{"formula": "Ni2AuSn", "sg": "I4/mmm, tetragonal", "case": "substitutional indium impurity at the tin site, sublattice concentration 1/8", "xc": "GGA-PBEsol", "a [Å]": 5.773, "c-axis lattice parameter [Å]": 6.831, "average distance from the impurity site to the 12 nearest atoms [Å]": 2.756, "lattice volume change on a per-atom basis [%]": -0.121}
{"formula": "Sr4PbSe5", "sg": "I4/m, tetragonal", "xc": "HSE", "a [Å]": 9.895, "c-axis lattice parameter [Å]": 6.244, "crystallographic density Dx [g/cc]": 5.174, "avg. NN distance rNN [Å]": 3.118, "minimum interatomic distance [Å]": 3.117}